r²SCAN run on ZrB2 in P6/mmm, dissolved Li, rich limits set by the pure elements or spontaneous vacancies, ignoring other compounds (remark: this method missed its lab check; may not be converged with the cell's size; this route is in doubt) finished: Zr-rich equilibrium activation enthalpy of diffusion via V_Zr, with its most stable site as the zero of energy = 10.16 eV, equilibrium activation energy for diffusion by the Zr vacancy mechanism, relative to its most stable site (B-rich limit) = 6.96 eV